| compound | space group | functional | highest phonon frequency ω_max [cm-1] | highest Γ-point LO phonon wavenumber [cm-1] | average phonon wavenumber [cm-1] | Debye temperature from the first moment of the phonon density of states [K] | maximum phonon gap [cm-1] | ZPE [meV/atom] |
|---|---|---|---|---|---|---|---|---|
| CuZnGaSe3 | Cm, no. 8 | r²SCAN | 278 | 278 | 154 | 296 | 7 | 28.7 |